Calculated properties

crystal & system & theory & remark & result \\
\hline
borophosphosilicate glass (Si28B6P4O75, B:P:Si = 3:2:14) & reaction Si-O + H2 → Si-H + H-O of one molecule with one Si-O bond, at one 1.62 Å bond picked for a low product, with the attacked Si bonded to 4 O, and the leaving O to 1 B and 1 Si at an angle of 121° to the bond, at the transition state & r2SCAN+rVV10 & the glass is a bond-switching model; other bonds change too & imaginary frequency (rest of the glass fixed) 1218 cm^-1; distance of the departing oxygen atom from the attacked silicon atom 1.80 Å; d(Si–H) between the attacked atom and the attacking atom from the molecule 1.68 Å; H–H separation between the attacking and transferring atoms of the molecule 1.04 Å; interatomic distance between the departing O and the migrating H 1.23 Å \\
hydrogenated amorphous SiCN with 39 atomic percent hydrogen (simulated as Si36N22C28H54) & reaction Si-N + HBr → Si-Br + H-N of one molecule with one Si-N bond, at one 1.79 Å bond picked for a low product, with the attacked Si bonded to 4 N, and the leaving N to 3 Si at angles of 112° and 127° to the bond, at the transition state & r2SCAN+rVV10 & the glass is a bond-switching model & imaginary frequency (rest of the glass fixed) 1098 cm^-1; distance of the departing nitrogen atom from the attacked silicon atom 1.89 Å; distance of the molecule's bromine atom from the attacked silicon atom 3.01 Å; separation of the migrating hydrogen from the molecule-derived bromine 1.71 Å; interatomic distance between the departing N and the migrating H 1.50 Å \\
fluorinated silicate glass (SiOF) containing 7 at.% F (Si36F8O68 cell) & reaction Si-F + HBr → Si-Br + HF of one molecule with one Si-F bond, at one 1.57 Å bond picked as typical, with the attacked Si bonded to 1 F and 3 O, and the leaving F to 1 Si, at the transition state & r2SCAN+rVV10 & the glass is a bond-switching model & imaginary frequency (rest of the glass fixed) 418 cm^-1; distance of the departing fluorine atom from the attacked silicon atom 1.83 Å; distance of the molecule's bromine atom from the attacked silicon atom 2.55 Å; separation of the migrating hydrogen from the molecule-derived bromine 1.64 Å; interatomic distance between the departing F and the migrating H 1.20 Å \\
hydrogenated amorphous SiC with 42 atomic percent hydrogen (simulated as Si40C44H60) & reaction Si-Si + HCl → Si-Cl + H-Si of one molecule with one Si-Si bond, at one 2.4 Å bond picked as typical, with the attacked Si bonded to 1 H, 1 C and 2 Si, and the leaving Si to 3 C and 1 Si at angles of 89°, 111° and 119° to the bond, at the transition state & r2SCAN+rVV10 & the glass is a bond-switching model; other bonds change too; the highest of 2 saddles & imaginary frequency (rest of the glass fixed) 25 cm^-1; distance between the attacked and leaving Si atoms 3.12 Å; distance of the molecule's chlorine atom from the attacked silicon atom 2.74 Å; separation of the migrating hydrogen from the molecule-derived chlorine 2.67 Å; interatomic distance between the departing Si and the migrating H 1.72 Å \\